KCa14B5N15 (space group P4/m) / DFT (r2SCAN) / shear modulus of elasticity: 24 GPa / elastic modulus: 67 GPa
Ta5O8 (space group P4/m) / r²SCAN+rVV10 / shear modulus of elasticity: 83 GPa / elastic modulus: 220 GPa
ZnBeS2 (space group Pmc21) / r²SCAN+rVV10 / shear modulus of elasticity: 48 GPa / elastic modulus: 122 GPa
Ba3Ca4H12BrCl (space group P-6) / DFT (r2SCAN) / shear modulus of elasticity: 27 GPa / elastic modulus: 65 GPa
CuCrO4 (copper(II) chromate) (space group Cmcm) / r²SCAN+U / shear modulus of elasticity: 40 GPa / elastic modulus: 104 GPa
Sc2RhGa (space group Fm-3m) / DFT (r2SCAN) / shear modulus of elasticity: 43 GPa / elastic modulus: 114 GPa
PbMn4O7(SeO3) (space group P1) / r²SCAN+U+rVV10 / shear modulus of elasticity: 27 GPa / elastic modulus: 70 GPa
ZnCoSe2 (space group I-42d) / r²SCAN+rVV10 / shear modulus of elasticity: 28 GPa / elastic modulus: 74 GPa
Cs3Mo2O8 (space group C2/m) / r²SCAN+U / shear modulus of elasticity: 10 GPa / elastic modulus: 25 GPa
Hg10TcSiSe4S8 (space group P1) / r²SCAN+rVV10 / shear modulus of elasticity: 7 GPa / elastic modulus: 20 GPa
Ba2LaSc4In3O2 (space group I4/mmm) / DFT (r2SCAN) / shear modulus of elasticity: 30 GPa / elastic modulus: 73 GPa
LaYCu4 (space group C2/m) / DFT (r2SCAN) / shear modulus of elasticity: 18 GPa / elastic modulus: 50 GPa
Na2La14Ge7Te8 (space group R-3m) / DFT (r2SCAN) / shear modulus of elasticity: 30 GPa / elastic modulus: 76 GPa
LiGeB6 (space group Cmce) / DFT (r2SCAN) / shear modulus of elasticity: 140 GPa / elastic modulus: 326 GPa
Ta4Sn2GeC2 (space group P-6m2) / DFT (r2SCAN) / shear modulus of elasticity: 76 GPa / elastic modulus: 197 GPa
Ni5B2 (space group C2/c) / DFT (r2SCAN) / shear modulus of elasticity: 86 GPa / elastic modulus: 232 GPa
RhPd2Al2Bi (space group P4/nmm) / DFT (PBEsol) / shear modulus of elasticity: 50 GPa / elastic modulus: 129 GPa
Ba3NiO4 (space group R-3c) / DFT (r2SCAN) / shear modulus of elasticity: 36 GPa / elastic modulus: 94 GPa
Na2LiCuMg2Te4 (space group C2/m) / r²SCAN+rVV10 / shear modulus of elasticity: 17 GPa / elastic modulus: 43 GPa
Ta3V7O25 (space group P4/n) / DFT (r2SCAN) / shear modulus of elasticity: 42 GPa / elastic modulus: 96 GPa
BaCo2Al9 (space group P6/mmm) / DFT (r2SCAN) / shear modulus of elasticity: 70 GPa / elastic modulus: 167 GPa
Mn2ScNbO6 (space group R3) / r²SCAN+U / shear modulus of elasticity: 75 GPa / elastic modulus: 196 GPa
AgMg6AlSn8(BO3)16 (space group R-3) / DFT (r2SCAN) / shear modulus of elasticity: 84 GPa / elastic modulus: 214 GPa
Be2Si2C3 (space group P42/nmc) / r²SCAN+rVV10 / shear modulus of elasticity: 202 GPa / elastic modulus: 460 GPa